DFT results

formula & space group & system & functional & average DOS within approximately ±0.2 eV of the Fermi level [states/eV per atom] \\
\hline
NbCu & P63/mmc & (11-20) surface, 4.0 Å film & DFT-PBEsol & 1.054 \\